Computed values

Formula, Case, Functional, Remark, Result
amorphous InGaZnO4 quenched at 270 K/ps, "O atom (bonded to 3 In and 1 Zn; to 2 In and 2 Zn without the defect; 3.78 Å from the defect) at an O vacancy (charge +2; the missing O was bonded to 1 In, 1 Ga and 2 Zn; nearest metals Zn at 1.6 Å, In at 2.3 Å, Zn at 2.3 Å, Ga at 2.7 Å and In at 3.4 Å)", LAK on r²SCAN geometries, such values missed their lab check; a learned potential made the glass, ¹⁷O NMR quadrupolar coupling parameter C_Q 3.01 MHz
CH3(ads) → CH2(ads) + H(ads) on Al-terminated θ-phase CuAl2(001), -, rev-vdW-DF2, this method missed its lab check, "forward barrier E_a,fwd, referenced to the adsorbed reactant 1.47 eV"